Calculated properties

zinc chromium oxide Zn2Cr3O8 (space group #12); DFT-PBEsol; V/N: 10.4 Å3/atom
Mg-Ni-Sn compound MgNiSn2 (space group #65); MACE-MPA-0 (machine-learned potential); V/N: 21.7 Å3/atom
CoFeLa2CGe2 (space group #8); DFT-PBEsol; V/N: 17.7 Å3/atom
Ti-Ag-Au compound Ti3Ag3Au (space group #63); MACE-MPA-0 (machine-learned potential); V/N: 17.3 Å3/atom
titanium vanadium carbide Ti2V3C4 (space group #12); PET-OMAD-S (machine-learned potential); V/N: 10.1 Å3/atom
gallium aluminum nitride GaAl2N3 (space group #157); DFT-PBEsol; V/N: 10.8 Å3/atom
Bi3Sc10Sb5Te2 (space group #38); DFT-PBEsol; V/N: 25.0 Å3/atom
cesium rubidium fluoride CsRbF4 (space group #65); PET-MAD-S 1.6 (machine-learned potential); V/N: 20.5 Å3/atom
indium gallium aluminum antimonide InGa3AlSb5 (space group #8); DFT-r2SCAN; V/N: 30.2 Å3/atom
Sr2SeBr2 (space group #166); HSE06+D3; V/N: 34.7 Å3/atom
ScBi2Se3SCl (space group Cm); DFT-PBEsol; V/N: 24.3 Å3/atom
La-Au-Zn-Ga compound LaAu2ZnGa (space group #119); r2SCAN+SOC; V/N: 20.9 Å3/atom
Ni-Cu-Al compound NiCuAl (space group #63); DFT-PBEsol; V/N: 11.6 Å3/atom
YLuF6 (space group Fm-3m); optB88-vdW; V/N: 20.2 Å3/atom
Ti-Co-Ni-Al compound Ti4CoNiAl5 (space group #6); DFT-HSE06; V/N: 15.2 Å3/atom
Pd-Cu-Al compound Pd4Cu3Al2 (space group #164); DFT-r2SCAN; V/N: 13.4 Å3/atom
Ti2VIr (space group Fm-3m); LAK (remark: doubtful); V/N: 15.5 Å3/atom
Hf2CuNi5 (space group Pmm2); PET-OMat-S (machine-learned potential); V/N: 13.1 Å3/atom
K4InBr5 (space group I4/m); DFT-r2SCAN; V/N: 36.2 Å3/atom
Fe-Co-Pd-Pt compound FeCo4Pd3Pt2 (space group #47); PET-OMat-S (machine-learned potential); V/N: 13.5 Å3/atom
Li-Cu-Zn compound LiCu4Zn4 (space group #139); DFT-HSE06; V/N: 13.1 Å3/atom
CuLi2Na2FrP2 (space group #12); DFT-PBEsol; V/N: 24.1 Å3/atom
calcium yttrium aluminum oxide CaY2AlO (space group #123); DFT (LDA); V/N: 20.2 Å3/atom
tantalum vanadium iron phosphide TaVFe2P2 (space group #31); DFT-PBEsol; V/N: 11.9 Å3/atom